First-principles data

monoclinic ZrO2 (space group P21/c), Au on Zr's site, charge -2, spin 1/2, about C1 symmetry, nucleus: O with 2 Zr at 1.98 to 2.12 Å and 1 Au at 2.06 Å, 2.06 Å from the atom with the most spin
functional: r2SCAN on HSE06 geometries
remark: in a test radical the isotropic part was over 25% off the all-electron value
a<sub>iso</sub>(¹⁷O): -61.7 MHz
¹⁷O anisotropic hfi parameter (A∥ − a)/2: -14.7 MHz

InAlP2 (P-4m2) with Zn on 3.12% of the In sites (3.4×10²⁰ cm⁻³), ordered alloy, periodic array of neutral dopants, at the undoped r2SCAN lattice, no spin-orbit coupling
functional: TASK on r2SCAN geometries
remark: the same calculation in HSE06 missed its lab check; the band edge that is followed isn't the host's outermost in this method
calculated change in the gap between the host-like VBM and CBM on doping: -0.018 eV

shorted metal-ferroelectric-metal structure of Pca2_1 Hf<sub>0.5</sub>Zr<sub>0.5</sub>O<sub>2</sub>(001) with W(110) as top and bottom electrodes, t = 8 cation planes, ordered alloy, bcc W lattice-matched to the film by strain, abrupt single-domain model, P counted from cubic fluorite and pointing bottom to top, interstitial H between planes 5 and 6 (cation planes, from the bottom), one per 79 Å² of interface, uncharged cell
functional: LDA on r2SCAN+rVV10 geometries
remark: not checked against measurements
raw formation energy of an added H atom with respect to H<sub>2</sub> at 0 K: 0.63 eV

hydroxylated α-Al<sub>2</sub>O<sub>3</sub>(0001) surface with 15.3 nm⁻² of bridging OH, reaction O-H* + SiHMe(OEt)2 → O-SiHMe(OEt)* + EtOH (first ligand exchange), A<sub>cell</sub> = 1.37 nm²
functional: HSE06-D3(BJ)//r2SCAN+rVV10
slab LUMO energy relative to vacuum after the reaction step (any gaseous product removed): -0.63 eV